With B2GP-PLYP-D3(BJ)//ωB97X-D3(BJ), we obtain for the gas-phase ion-pair formation e⁻ + MnOF2 → MnF2⁺ + O⁻ + e⁻ (remark: not checked against measurements; spin-contaminated) a thermochemical threshold energy at 0 K of 11.61 eV.
Calculations on the gas-phase DEA reaction MnO(OH)$_2$ + e⁻ → Mn(OH)$_2$⁻ + O with ωB97M-V//ωB97X-D3(BJ) (remark: not checked against measurements; unsure, as CCSD(T) disagrees) yield a thermochemical threshold energy at 0 K of 2.01 eV.
With ωB97M-V//ωB97X-D3(BJ), we obtain for the gas-phase dissociative electron attachment e⁻ + CoMe2 → CoMe + CH3⁻ (remark: not checked against measurements) a thermochemical threshold energy at 0 K of 2.04 eV.
With CCSD(T)//ωB97X-D3(BJ), we obtain for gas-phase dissociative attachment (e + ZrCl$_3$(NH$_2$) → NH$_2$⁻ + ZrCl$_3$) (remark: not checked against measurements) a thermochemical threshold energy at 0 K of 3.55 eV.